Simulation summary

A neutral Si vacancy defect (site 1 of 2) in ZrSi5N8 (space group I-4) (28-atom supercell, elemental reference states) was studied in DFT-r2SCAN, where its defect formation energy equals 8.02 eV.
A neutral Se vacancy (site 3 of 7) in W4Se7Te (space group Cm) (24-atom cell, from the pure elements) was studied in PET-OMAD-S (machine-learned potential) (remark: doubtful: it includes the strain energy of another functional's geometry), where its defect formation energy equals 3.20 eV.